Computed values

formula  symmetry  case  method  remark  substitution energy E_sub [eV]
rhombohedral Tl2ScKI6  R3, no. 146  substitutional tellurium on the iodine site (site 1 of 2), on 1 of 18 sublattice sites  WC  doubtful: it includes the strain energy of another functional's geometry  2.12
rhombohedral Zr3O  R-3c, no. 167  substitutional chlorine on the oxygen site, on 1 of 8 sublattice sites  MS0  doubtful: it includes the strain energy of another functional's geometry  4.94
triclinic Sn3PtSr3  P-1, no. 2  substitutional aluminum on the tin site (next to 1 Pt and 1 Sn), on 1 of 12 sublattice sites  r2SCAN+D3(BJ)-ATM  doubtful: it includes the strain energy of another functional's geometry  1.03
trigonal Bi2In2Se5  P-3m1, no. 164  substitutional gallium on the indium site, on 1 of 14 sublattice sites  rVV10  -  0.04
hexagonal Al3Cu2PdZr3  P-62m, no. 189  substitutional zinc on the copper site, on 1 of 12 sublattice sites  DFT-HSE06  -  -0.29
monoclinic WPO5  C2/c, no. 15  substitutional arsenic on the oxygen site (site 2 of 3), on 1 of 20 sublattice sites  DFT-HSE06  -  4.89
tetragonal AlPd2Nb  P4/mmm, no. 123  substitutional mercury on the aluminum site, on 1 of 8 sublattice sites  DFT-r2SCAN  -  2.19
rhombohedral Rh3Mg3Ge  R-3m, no. 166  substitutional indium on the magnesium site, on 1 of 12 sublattice sites  DFT-PBEsol  -  0.25
rhombohedral GaMg3  R-3m, no. 166  substitutional germanium on the gallium site (site 1 of 2), on 1 of 8 sublattice sites  DFT-PBEsol  -  -0.04
cubic LaMg2Ca  Fm-3m, no. 225  substitutional titanium on the calcium site, on 1 of 8 sublattice sites  SevenNet-0 (machine-learned potential)  -  1.03
tetragonal Hf2Ge  I4/mcm, no. 140  substitutional antimony on the germanium site, on 1 of 8 sublattice sites  DFT-HSE06  -  0.70
Na4MgGe2Se6  C2  K substituting for Na (site 4 of 4), 1 in 8  DFT-PBEsol  -  -0.07